According to r2SCAN+SOC, germanium on the tin site (Ge(Sn)) (6-fold site) in PdNiAu₂Sn₄ (P2/m) (1 out of 16) has a density of states N(E) averaged over approximately E_F ± 0.4 eV of 0.389 states/eV per atom.